Calculated properties

* K(F2)2(HF2) (C2/m, No. 12): HSE computed minimum vertical gap between the valence and conduction bands 4.92 eV, computed energy gap including spin-orbit interaction 4.92 eV
* Li3Ce2AgS6 (C2/m, No. 12): r²SCAN V_zz at the Ag nucleus 2.38 ×10²¹ V/m², Ag quadrupolar asymmetry parameter η_Q 0.17